First-principles data

* NiCaO2 [P4/mmm], at a pressure of 4 GPa: r2SCAN-L (remark: doubtful: the average over energy may be far from the value at the Fermi level itself, and can even change the other way) DOS within ~0.2 eV of EF 0.510 states/eV per atom
* GaNb4C2 [R-3m], -2% [11-20] uniaxial strain: PET-MAD-S 1.6 (machine-learned potential) energy difference ΔE with respect to the unstrained lattice 4.924 meV/atom, uniaxial stress (tension positive) -5.416 GPa
* ZnAl2S2TeSe [P1], on the lattice of ZnGa2S2TeSe: PBEsol+U hole effective mass (harmonic mean over directions) 0.878 m₀
* Cu2Nb [Immm]: MS-PBEl enthalpy of formation 0.10 eV/atom
* Ag3Rb3As2 [R-3m]: SCAN (remark: doubtful: it includes the strain energy of another functional's geometry) enthalpy of formation -0.43 eV/atom
* Fe2P2O7 [C2/m]: TASK highest spin moment of any atom 3.760 μB
* FeTeBr [R3m]: r2SCAN+rVV10 (remark: not the ground state; doubtful: it relaxed to a cell whose proportions differ from the given one's by over 8%) cell volume per atom 25.6 Å^3/atom
* Zr8Lu [P6/mmm]: r2SCAN+SOC calculated energy gap 0.00 eV
* W2Ru7Co [P3m1], +4.5% shear strain between [1-100] and [0001]: HSE06 (remark: doubtful: the cells may be in different spin or electronic states, so their differences needn't come from the stated change) DOS within ~0.2 eV of EF 0.665 states/eV per atom, near-EF spin polarization 1.30 %, highest spin moment of any atom 1.929 μB
* PtNa2C6N6 [P-31m], (0001) in-plane biaxial strain of +0.5%: SCAN calculated minimum direct band gap 6.211 eV
* Sn6Ru5Co [C2/m], (001) in-plane biaxial strain of +2.4%: HSE06 calculated energy gap 0.00 eV
* CO2 [Fm-3m]: RPA@r2SCAN enthalpy of formation 2.42 eV/atom
* GaMn4C2As [P-6m2]: mTASK DOS within ~0.2 eV of EF 0.337 states/eV per atom, near-EF spin polarization 8.36 %, highest spin moment of any atom 3.240 μB
* YNiS3 [Pnma], -2% biaxial strain in the (001) plane: PBEsol length of lattice vector a 6.721 Å, lattice parameter b 8.710 Å, length of lattice vector c 5.817 Å, mass per unit volume 4.755 g/cm^3, average nearest-neighbor distance ⟨dNN⟩ 2.381 Å, shortest Ni–neighbor distance in the first coordination shell 2.280 Å
* marcasite FeS2 [Pnnm], +1.2% uniaxial strain along [010]: r2SCAN hole effective mass (harmonic mean over directions) 0.828 m₀, energy difference ΔE with respect to the unstrained lattice 2.294 meV/atom, uniaxial stress (tension positive) 4.691 GPa
* Sr3WO6 [Fm-3m], at 3 GPa: PBEsol calculated minimum direct band gap 2.873 eV
* TiBiO3 [P6_3/mmc]: PBEsol cell volume per atom 13.6 Å^3/atom
* SnIn2MgAs4 [Aem2]: HSE06 mass per unit volume 4.989 g/cm^3, average nearest-neighbor distance ⟨dNN⟩ 2.609 Å, length of lattice vector a 8.575 Å, lattice parameter b 8.579 Å, length of lattice vector c 12.17 Å
* CdO [Fm-3m]: r2SCAN mass per unit volume 8.088 g/cm^3, average nearest-neighbor distance ⟨dNN⟩ 2.362 Å, length of lattice vector a 4.724 Å, minimum nearest-neighbour distance for Cd 2.362 Å [experiment: density 8150 kg/m³ (cubic, 298 K), a = 4.69 Å]
* Mo5Mn4V [P4/mmm]: PBEsol elastic constant C33 400.5 GPa, elastic constant C44 88.20 GPa, ν_VRH 0.359, polycrystalline longitudinal elastic wave velocity vl 6.433 km/s, speed of sound (shear waves, polycrystal) 3.014 km/s, Debye temperature from elastic constants 428.5 K
* Ba2Cu2AsSbF2 [P4mm], -1.2% biaxial strain in the (001) plane: r2SCAN DOS within ~0.2 eV of EF 0.356 states/eV per atom, half-trace of the in-plane stress tensor (compression negative) -0.943 GPa
* TaAs [Cmcm]: r2SCAN Debye temperature from elastic constants 359.2 K
* ScCd2CuTe4 [I-42m]: HSE06 cell volume per atom 33.0 Å^3/atom
* ordered MgS0.25Se0.75 [Amm2], (001) in-plane biaxial strain of +2.4%: mTASK calculated minimum direct band gap 5.458 eV
* NaMgSbCl6 [P312]: LDA (remark: doubtful: it includes the strain energy of another functional's geometry) enthalpy of formation -1.58 eV/atom
* In2MgSiO6 [R-3], cell parameters taken from MgY2SiO6: r2SCAN K0 156 GPa
* NbHfCa2Se6 [P4/mmm]: SOGGA DOS within ~0.2 eV of EF 0.337 states/eV per atom
* AlCu3Nb [Cmcm], +1.5% [001] uniaxial strain: HSE12 DOS within ~0.2 eV of EF 0.284 states/eV per atom
* InB3N4 [Cm]: MS1 cell volume per atom 10.4 Å^3/atom
* C10H4Br2N4S4 [P2_1/c], at a pressure of 3 GPa: TASK hole effective mass (harmonic mean over directions) 1.134 m₀
* C14H8Se2 [P2_1/c], (100) in-plane biaxial strain of +2%: HSE06+D3(BJ) electron band mass 2.07 m₀
* Al2Ag4Y3 [C2/m]: r2SCAN cell volume per atom 21.8 Å^3/atom